Simulation summary

formula; system; method; remark; result
amorphous InGaZnO4 (cooled at 3 K/ps); "Ga atom (bonded to 4 O; 2.38 Å from the defect) at interstitial H (charge -1; as H on metal; nearest metals Zn at 1.7 Å, In at 2.0 Å, Ga at 2.4 Å, Zn at 3.0 Å and Ga at 3.1 Å)"; r²SCAN; "such values missed their lab check; a learned potential made the glass; usually not the lowest form at this charge"; "C_Q(⁷¹Ga) -20.0 MHz; quadrupolar asymmetry 0.74"
alpha-quartz silica; H in an interstitial position next to Ga replacing Si (H_i–Ga_Si), charge state 0, C1 symmetry; RPBE at r2SCAN's lattice; -; "hydrogen–oxygen bond distance in the defect center 0.984 Å; d(H···O) from the defect H to the closest acceptor it faces 2.152 Å"